When the etch step (*O)2SiF(OH) + HF(g) + HF(g) → (*O)SiF2(OH) + *OH + HF(g) (HF breaking the Si-O back bond, with a second HF as the proton's relay) on hydroxylated α-quartz SiO2(0001) with 9.7 geminal silanols per nm² (cell area 1.44 nm²) is calculated with rev-vdW-DF2//r²SCAN+rVV10 (remark: not checked against measurements), the combined adsorption energy of the two reactant molecules before reaction (negative = exothermic) is -1.10 eV, the ΔE_rxn (separated reactants → separated products) is 0.00 eV, the overall reaction energy at the most favorable site found, separated reactants to separated products is -0.25 eV and the energy change from the separated reactants to the products as adsorbed, desorption not included is -0.50 eV.